Computed values

compound & case & theory & remark & potential energy (relative to the slab at rest and the projectile far away) [eV] \\
\hline
α-quartz SiO2(0001) with 9.7 geminal silanols per nm², after adding 5.6 HCl per nm² & one impact of a neutral 25 eV Ar atom, incident along the normal, on a line that passes 1.41 Å from Cl 2.6 Å above the top and 1.92 Å from H 2.7 Å above the top, slab at 0 K, at the moment of the greatest force on the projectile & PBEsol on r2SCAN geometries & not checked against measurements; one trajectory, not a mean & 5.35 \\